DFT results

Formula  Case  Theory  Remark  Distance between Rb and the closest atom [Å]
an extra Rb atom in amorphous SiO2  charge +1, mean over cells' lowest sites  r²SCAN  this method missed its lab check; a learned potential made the glass  2.94